Q: What does PW91 give for the (11-20) surface of C3Si in R3m (4.3 Å film)?
A: The computed lowest direct bandgap is 0.483 eV.

Q: What does DFT (PBEsol) give for a V(Sr)^{0} center in Sc2Sr2CAs2 in P-6m2 (28-atom cell)?
A: The average outward displacement of the defect's nearest neighbors is 0.150 angstrom and the largest host-atom relaxation distance is 0.363 angstrom.

Task: estimate the PW91 result for SnGe4C (11-20) in P3m1 (3.9 Å film).
Answer: density of states N(E) averaged over approximately EF ± 0.2 eV 0.711 states/eV per atom

Q: What does DFT (PBEsol) give for an In(Mg) center (next to 3 Bi and 3 Sb) in Mg3SbBi in P3m1 (under -0.8% of biaxial strain in the (0001) plane, 1 in 18)?
A: The cell parameter a is 4.566 angstrom, the c-axis length is 7.337 angstrom, the mean dopant-site bond length (CN = 6) is 3.170 angstrom and the ΔV_atom/V_atom is 0.649 %.

Task: estimate the DFT (PBE) result for Pb substituting for Ga in wurtzite GaAs in P63mc (1 in 24) (remark: doubtful).
Answer: net μ_spin per cell 0.000 μ_B and largest on-site spin moment 0.000 μ_B

Q: What does DFT (PBEsol) give for an As(Se) center in ordered ZnS0.75Se0.25 in Pmm2 (1 in 4)?
A: The cell parameter a is 3.790 angstrom, the unit cell dimension b is 7.693 angstrom, the c-axis length is 5.478 angstrom, the mean dopant-site bond length (CN = 4) is 2.387 angstrom and the ΔV_atom/V_atom is 0.015 %.

Q: What does r2SCAN meta-GGA give for a V(Cu)^{0} center (12-fold site) in cuprostibite (Cu2Sb) (24-atom cell, Sb-rich)?
A: The defect formation energy is 0.41 eV.

Task: estimate the DFT (PBE) result for a V(Si)^{0} center in C11b NbSi2 (27-atom cell).
Answer: density of states N(E) averaged over approximately EF ± 0.4 eV 0.405 states/eV per atom

Task: estimate the MEAM (force field) result for AlN (10-10) (13.6 Å film).
Answer: surface formation energy 1.61 J/m2

Q: What does DFT-LDA give for an In(Sn) center in SnSi3C2Ge2 in P3m1 (1 in 4) (remark: doubtful: it includes the strain energy of another functional's geometry)?
A: The substitution energy is -0.40 eV.

Q: What does r2SCAN meta-GGA give for NbTi3Zr2 in P-6m2?
A: The ΔEf is 0.11 eV/atom.

Q: What does BLYP give for a V(Ti)^{0} center in Ti2ZrN3 in I4/mmm (30-atom cell)?
A: The density of states N(E) averaged over approximately EF ± 0.4 eV is 0.298 states/eV per atom.

Task: estimate the DFT (PBEsol) result for ordered Sn0.5Ge0.5 in I-4m2.
Answer: density of states N(E) averaged over approximately EF ± 0.4 eV 0.443 states/eV per atom and ΔE_mix vs. I41/amd Sn and I41/amd Ge 37.74 meV/atom

Q: What does DFT (PBEsol) give for ordered In0.75Al0.25P in Cm (remark: doubtful: it includes the strain energy of another functional's geometry)?
A: The ΔEf is -0.28 eV/atom.

Task: estimate the r2SCAN meta-GGA result for SiC (100) in Ama2 (8.6 Å film).
Answer: E_vac − E_VBM 5.18 eV
In the lab, SiC (phase not stated) shows an ionisation energy of 6.46 eV (p-type; sum of electron affinity and band gap).

Q: What does SevenNet-l3i5 (machine-learned potential) give for SnGa4O8 in C2/m?
A: The ΔEf is -1.80 eV/atom.

Q: What does DFT (PBEsol) give for InAlYN3 (11-20) in P3m1 (8.1 Å film)?
A: The electron affinity is 3.11 eV.

Q: What does DFT-LDA give for an In(Al) center (site 5 of 6) in ordered AlAs0.5P0.5 in P3m1 (1 in 18)?
A: The computed largest eigenvalue gap in the neighborhood of the Fermi level is 0.995 eV and the computed E_gap (HOMO-LUMO) is 0.995 eV.

Q: What does DFT (PBEsol) give for HfTi2N3 in I4/mmm?
A: The density of states N(E) averaged over approximately EF ± 0.2 eV is 0.360 states/eV per atom, the shear modulus (VRH average) is 181.7 GPa, the modulus of elasticity (Hill average) is 449.3 GPa, the elastic tensor component C11 is 538.0 GPa, the elastic tensor component C12 is 221.6 GPa and the elastic tensor component C13 is 115.8 GPa.

Task: estimate the DFT (PBEsol) result for FeB-type TiSi (100) (9.8 Å film).
Answer: density of states N(E) averaged over approximately EF ± 0.2 eV 0.594 states/eV per atom

Q: What does PBEsol+D3 give for MgGeN2 (11-20) in P3m1 (11.2 Å film)?
A: The electron affinity is 3.95 eV.

Task: estimate the DFT (PBE) result for SnBa (001) in Cmcm (11.8 Å film).
Answer: nearest-neighbor distance averaged over all atoms 3.309 angstrom, film thickness (nucleus to nucleus) 9.838 angstrom and closest atom–atom distance 2.915 angstrom

Task: estimate the SCAN result for TiN.
Answer: density of states N(E) averaged over approximately EF ± 0.4 eV 0.385 states/eV per atom

Q: What does HSE06@PBE give for the (001) surface of GeSiO4 in C2 (12.7 Å film)?
A: The E_vac − E_VBM is 9.43 eV.

Q: What does DFT (PBEsol) give for AlCuCo (110) in F-43m (9.7 Å film)?
A: The surface formation energy is 1.43 J/m2.

Q: What does HSE06@PBE give for alpha-Ga2O3?
A: The computed largest eigenvalue gap in the neighborhood of the Fermi level is 3.999 eV and the computed E_gap (HOMO-LUMO) is 3.999 eV.
When Ga2O3 (R-3c) is measured, the band gap is 5.1 eV (α, corundum).

Task: estimate the DFT (PBE) result for a B(i)^{0} center in BaCsSb4 in Pm (36-atom cell).
Answer: density of states N(E) averaged over approximately EF ± 0.4 eV 0.342 states/eV per atom

Q: What does DFT (PBE) give for ordered PbTe0.5S0.5 in P4/mmm?
A: The cell parameter a is 4.473 angstrom, the c-axis length is 6.325 angstrom, the mass density is 7.532 g/cm^3, the nearest-neighbor distance averaged over all atoms is 3.163 angstrom and the closest atom–atom distance is 3.163 angstrom.

Q: What does DFT-LDA give for the (0001) surface of hcp Ag in P63/mmc (9.4 Å film)?
A: The density of states N(E) averaged over approximately EF ± 0.2 eV is 0.300 states/eV per atom.

Task: estimate the DFT (PBE) result for tetragonal LaC2 (100) in I4/mmm (9.7 Å film).
Answer: WF 2.71 eV

Q: What does PET-MAD-S 1.6+D3(BJ) (machine-learned potential) give for a two-dimensional crystal of MgSbSe3 in R-3 (2 layers)?
A: The cleavage energy is 0.34 J/m2.

Task: estimate the HSE06@PBE result for Ge2Si (11-20) in P3m1 (7.9 Å film, hydrogen-capped).
Answer: computed lowest direct bandgap 1.835 eV